Simulation summary

According to MS2, MgLa2Al (Fm-3m, no. 225) (cell parameters taken from MgY2Al) has a DOS within ~0.2 eV of EF of 0.684 states/eV per atom and an average electron speed at the Fermi level of 3.484 10⁵ m/s.
At the HSE level, HfTi2Al4 (I4/mmm) shows a DOS within ~0.2 eV of EF of 0.513 states/eV per atom.
According to WC, Ti2VSi2 (P4/mbm) has a DOS within ~0.2 eV of EF of 0.554 states/eV per atom.
At the r²SCAN level, MoPt3 (Pmmn) (-1.6% biaxial strain in the (100) plane) shows a DOS within ~0.2 eV of EF of 0.624 states/eV per atom, an E_strain of 13.67 meV/atom and an average of the two in-plane principal stresses (tension taken as positive) of -9.379 GPa.
At the BLYP+SOC level, OsPt5 (Cmmm) shows a DOS within ~0.2 eV of EF of 1.240 states/eV per atom.
At the LDA level, Mo6GeSi2 (P-62m, no. 189) shows a DOS within ~0.2 eV of EF of 0.588 states/eV per atom.
According to r²SCAN, In2AlBi3 (Cm) has a DOS within ~0.2 eV of EF of 0.405 states/eV per atom.
At the GGA-PBEsol level, ordered Sn0.4Ge0.6 (R3m, no. 160) shows a DOS within ~0.2 eV of EF of 0.059 states/eV per atom, a G_Hill of 31.64 GPa, a polycrystalline Young's modulus (Hill) of 79.49 GPa, a C11 of 100.2 GPa, a C12 of 35.15 GPa and a C13 of 27.39 GPa.